r2SCAN predicts that Ca3ScZr2As6 in C2/m, No. 12 has a free-carrier plasma energy without interband screening of 2.70 eV, a minimum unscreened plasma energy over polarizations of 2.11 eV, a first (lowest) plasmon energy of 16.41 eV, a solar-weighted absorptance of an optically thick sample of 60 %, a luminous transmittance of a 10 nm thick film of 41 % and a spectral width of the indefinite-permittivity range of 0.00 eV. r2SCAN gives DyCu4Al8 in I4/mmm, No. 139 a free-carrier plasma energy without interband screening of 4.49 eV, a minimum unscreened plasma energy over polarizations of 4.42 eV, a first (lowest) plasmon energy of 16.34 eV, a plasmonic quality factor −ε_1/ε_2 at 633 nm of 0.09, a solar-weighted absorptance of an optically thick sample of 33 % and a luminous transmittance of a 10 nm thick film of 13 %.